We ran r2SCAN+U on MoBiF$_{6}$ (R$\bar{3}$) and found that its N$_{v}$ at 300 K is 2.5e+20 per cm³, its valence-band separation E$_{v1}$ − E$_{v2}$ within the VBM spin channel is 0.05 eV and its energy spacing ΔE between the α- and β-spin valence-band tops is 1.87 eV.
We ran r²SCAN on EuCN$_{2}$ (europium carbodiimide) (Pnma) and found that its N$_{v}$ at 300 K is 5.9e+20 per cm³ and its valence-band separation E$_{v1}$ − E$_{v2}$ within the VBM spin channel is 0.00 eV.
We ran r2SCAN+U on K2LiMnO4 (C2/m) and found that its N$_{v}$ at 300 K is 1.6e+20 per cm³, its valence-band separation E$_{v1}$ − E$_{v2}$ within the VBM spin channel is 0.07 eV and its energy spacing ΔE between the α- and β-spin valence-band tops is 1.23 eV.
When V$_{3}$O$_{4}$F$_{2}$ (P1) is calculated with r2SCAN+U, the N$_{v}$ at 300 K is 2.1e+20 per cm³, the valence-band separation E$_{v1}$ − E$_{v2}$ within the VBM spin channel is 0.08 eV and the energy spacing ΔE between the α- and β-spin valence-band tops is 2.19 eV.